First-principles data

[HSE06 on r2SCAN geometries] InGaZnO4 (amorphous, low density, 5.53 g/cm³), O atom (bonded to 2 In and 2 Zn at 1.94 to 2.36 Å), defect-free, quenched sample 8 (remark: such values missed their lab check; a learned potential made the glass): ¹⁷O C_Q = 1.30 MHz
[HSE06-D3(BJ)//r2SCAN+rVV10 with a ωB97M-V cluster correction] amorphous SiO2 with a surface OH concentration of 4.1 × 10¹⁴ cm⁻², etch step (*O)SiF3 + MeOH(g) → *OH + SiF3(OCH3)(g) (MeOH breaking the last Si-O back bond; once the site has reacted with 2 HF), at the Si that starts bonded to F at 1.56, F at 1.57, F at 1.57 and O at 1.60 Å, whose 1.60 Å bond breaks, 1.45 nm² cell (remark: r2SCAN+rVV10 missed its lab check on barriers; one patch of a glass that a learned potential made; one site of one small amorphous model; the surface is metastable, as it has a lower form): intrinsic activation barrier (referenced to the adsorbed reactants) = 1.31 eV, transition-state energy minus the sum of the isolated reactant energies = 0.57 eV, backward barrier from the surface-bound products = 0.91 eV